Compound	Space group	System	Functional	Result
Ca3N	No. 193	neutral H_i defect, 24 atoms/cell	LDA	electronic density of states near the Fermi level (within about 0.4 eV) 0.522 states/eV per atom
cubic perovskite Rh3ScB	-	neutral V_Rh defect, 35 atoms/cell	PBEsol	electronic density of states near the Fermi level (within about 0.4 eV) 0.496 states/eV per atom
NbTiSi	No. 157	Mg_Ti defect, 1 of 9 replaced	optB88-vdW	electronic density of states near the Fermi level (within about 0.4 eV) 0.589 states/eV per atom
NbHf2Al4C6	No. 166	W_Hf defect, 1 of 8 replaced	HSE06	electronic density of states near the Fermi level (within about 0.4 eV) 0.134 states/eV per atom
Ba2ZnAl7	P-4m2	Sr substituting for Ba, 1 in 8	PBEsol	electronic density of states near the Fermi level (within about 0.4 eV) 0.297 states/eV per atom
CuNi6Fe5	No. 65	-	PBEsol	electronic density of states near the Fermi level (within about 0.4 eV) 0.850 states/eV per atom; electron spin polarization in an energy window around EF -39.43 %; largest local magnetic moment (spin contribution) 2.639 μ_B
Ta2Hf3S3Se7	No. 156	-	TASK	electronic density of states near the Fermi level (within about 0.4 eV) 0.274 states/eV per atom
PtCoRuTa	No. 47	Zn_Co defect, 1 of 8 replaced	r2SCAN	electronic density of states near the Fermi level (within about 0.4 eV) 0.613 states/eV per atom
Pt12TaSc3	No. 123	neutral V_Pt defect (site 1 of 5), 32 atoms/cell	PBEsol	electronic density of states near the Fermi level (within about 0.4 eV) 0.443 states/eV per atom
NbWSSe3	Pmn21	Te substituting for S, 1 in 4	rVV10	electronic density of states near the Fermi level (within about 0.4 eV) 0.492 states/eV per atom
Ti2Ba3O6	No. 139	neutral V_Ba defect (9-fold site), 44 atoms/cell	HSE06	electronic density of states near the Fermi level (within about 0.4 eV) 0.220 states/eV per atom
Y5Sb3	No. 193	In_Sb defect, 1 of 12 replaced	OFR2	electronic density of states near the Fermi level (within about 0.4 eV) 0.775 states/eV per atom
CrB-type ScSi	No. 63	-	r2SCAN-L	electronic density of states near the Fermi level (within about 0.4 eV) 0.530 states/eV per atom
Ru2LaSrGe2	No. 99	neutral Ru_La defect, 24 atoms/cell	AM05	electronic density of states near the Fermi level (within about 0.4 eV) 0.772 states/eV per atom
ZrFeAs2	No. 129	-	LDA	electronic density of states near the Fermi level (within about 0.4 eV) 0.634 states/eV per atom
A15 SnNb3	No. 223	-	OFR2	electronic density of states near the Fermi level (within about 0.4 eV) 1.172 states/eV per atom